Q: What does DFT (r2SCAN) give for neutral P in an interstitial position (P_i) in tantalum pentoxide (Cmmm) (supercell of 28 atoms)?
A: The max. displacement of host atoms is 0.889 Å.

Task: estimate the DFT (r2SCAN) result for a neutral C self-interstitial (C_i) in Zr4CO (P2/m) (supercell of 24 atoms).
Answer: max. displacement of host atoms 0.148 Å

Task: estimate the DFT (r2SCAN) result for a neutral O self-interstitial (O_i) in Ru2BiScO6 (R3) (supercell of 30 atoms).
Answer: max. displacement of host atoms 1.061 Å

Q: What does DFT (r2SCAN) give for a neutral Bi interstitial in La6GeBi2Te3 (C2/m) (36-atom cell)?
A: The max. displacement of host atoms is 2.429 Å.